Calculations on an H atom (of a hydroxyl; nearest O at 0.976 and 1.85 Å; its O has In at 2.31 Å (which has 4 O), In at 2.40 Å (6 O), In at 2.46 Å (7 O), In at 2.57 Å (6 O)) at interstitial H (charge -1; as a hydroxyl; nearest metals Zn at 2.3 Å, In at 2.5 Å, In at 2.6 Å, In at 2.7 Å and In at 2.9 Å) in amorphous InGaZnO4 generated with a cooling rate of 270 K/ps with HSE06 on r²SCAN geometries (remark: such values missed their lab check, which had only other elements; a learned potential made the glass; metals trap two of the electrons, and in HSE06 such forms are almost never as stable as charge +1) yield a C_Q(²H) of 0.265 MHz and an electric-field-gradient (EFG) asymmetry η of 0.02.